Calculated properties

According to r2SCAN+rVV10 shifted to the HSE06 gap, cesium silver plutonium sulfide (CsAgPuS3) (Cmcm, #63) has a n∞ of 2.57, an optical dielectric constant of 6.62, an index of refraction at 589 nm of 3.43, an optical birefringence (λ → ∞) of 0.555, a double refraction for 589 nm light of 1.935 and a lowest photon energy with direct absorption coefficient α_dir ≥ 1 μm⁻¹ of 1.64 eV. When Ca2MgSi2O7 (akermanite, P-421m) is measured, the refractive index is 1.633 (at 589 nm). When Ca2MgSi2O7 (åkermanite, P-421m) is measured, the size of the birefringence is 0.008. According to r2SCAN shifted to the HSE06 gap, Ca2MgSi2O7 (P2_1/c, #14) has a n∞ of 1.65, an optical dielectric constant of 2.73, an index of refraction at 589 nm of 1.67, an optical birefringence (λ → ∞) of 0.010, a double refraction for 589 nm light of 0.010 and an Abbe value of 66. At the r2SCAN shifted to the HSE06 gap level, phase Pi (Al3Si2O7(OH)3) shows a n∞ of 1.64, an optical dielectric constant of 2.68, an index of refraction at 589 nm of 1.65, an optical birefringence (λ → ∞) of 0.034, a double refraction for 589 nm light of 0.034 and an Abbe value of 93. According to r2SCAN+rVV10 shifted to the HSE06 gap, K2HgPt(CN)6·2H2O (P2_1/c, #14) has a n∞ of 1.73, an optical dielectric constant of 2.99, an index of refraction at 589 nm of 1.77, an optical birefringence (λ → ∞) of 0.186, a double refraction for 589 nm light of 0.171 and an Abbe value of 23. At the r2SCAN shifted to the HSE06 gap level, HoPaSi2O8 (I-4m2, #119) shows a n∞ of 1.88, an optical dielectric constant of 3.53, an index of refraction at 589 nm of 1.91, an optical birefringence (λ → ∞) of 0.068, a double refraction for 589 nm light of 0.073 and an Abbe value of 35. At the r2SCAN+rVV10 shifted to the HSE06 gap level, Rb2VTe2S (P-1, #2) shows a n∞ of 2.29, an optical dielectric constant of 5.23, an index of refraction at 589 nm of 2.61, an optical birefringence (λ → ∞) of 0.440, a double refraction for 589 nm light of 0.734 and a lowest photon energy with direct absorption coefficient α_dir ≥ 1 μm⁻¹ of 1.99 eV. According to r2SCAN+rVV10 shifted to the HSE06 gap, RaTlBi (P3m1) has a n∞ of 4.39, an optical dielectric constant of 19.3, an index of refraction at 589 nm of 4.32, an optical birefringence (λ → ∞) of 0.878, a double refraction for 589 nm light of 0.316 and a lowest photon energy with direct absorption coefficient α_dir ≥ 1 μm⁻¹ of 1.00 eV. At the r2SCAN+rVV10 shifted to the HSE06 gap level, Cs2Li2TiS4 (P42/mcm) shows a n∞ of 2.03, an optical dielectric constant of 4.11, an index of refraction at 589 nm of 2.11, an optical birefringence (λ → ∞) of 0.019, a double refraction for 589 nm light of 0.024 and an Abbe value of 15. According to r2SCAN shifted to the HSE06 gap, indium hafnium fluoride (In2HfF11) (Ibam, #72) has a n∞ of 1.59, an optical dielectric constant of 2.53, an index of refraction at 589 nm of 1.65, an optical birefringence (λ → ∞) of 0.276, a double refraction for 589 nm light of 0.380 and an Abbe value of 10. At the r2SCAN shifted to the HSE06 gap level, RbPd2F5 (Imma) shows a n∞ of 1.75, an optical dielectric constant of 3.06, an index of refraction at 589 nm of 1.82, an optical birefringence (λ → ∞) of 0.078, a double refraction for 589 nm light of 0.090 and a lowest photon energy with direct absorption coefficient α_dir ≥ 1 μm⁻¹ of 2.74 eV. Measurements on BaCa2Si3O9 (P-1) find a refractive index of 1.684 (walstromite, at 589 nm, middle principal value). At the r2SCAN shifted to the HSE06 gap level, walstromite (BaCa2Si3O9) shows a n∞ of 1.68, an optical dielectric constant of 2.81, an index of refraction at 589 nm of 1.69, an optical birefringence (λ → ∞) of 0.010, a double refraction for 589 nm light of 0.011 and an Abbe value of 67. According to r2SCAN+rVV10 shifted to the HSE06 gap, sodium silver neodymium iodide (Na2AgNdI6) (R3, #146) has a n∞ of 1.99, an optical dielectric constant of 3.97, an index of refraction at 589 nm of 2.07, an optical birefringence (λ → ∞) of 0.070, a double refraction for 589 nm light of 0.084 and an Abbe value of 18.